{"compound": "(001)-oriented SrRuO₃/P4mm-BaTiO₃/SrRuO₃ heterostructure with SrO-terminated electrodes under short-circuit boundary conditions", "system": "17 cation planes thick, ending in TiO2, cubic perovskite SrRuO3 strained to fit the film, abrupt single-domain model, with Al in place of all the outermost cations at its top interface, polarized toward the top interface, at the interface that the polarization points toward", "method": "r²SCAN+rVV10", "remark": "not checked against measurements", "Al(film)–Sr(electrode) contacts per unit interface area [per nm²]": 25.4, "d_min(Al_film–Sr_electrode) [Å]": 3.29, "⟨d⟩ of Al(film)–Sr(electrode) contacts [Å]": 3.29, "Ba(film)–Sr(electrode) contacts per unit interface area [per nm²]": 6.4, "d_min(Ba_film–Sr_electrode) [Å]": 3.57, "⟨d⟩ of Ba(film)–Sr(electrode) contacts [Å]": 3.57}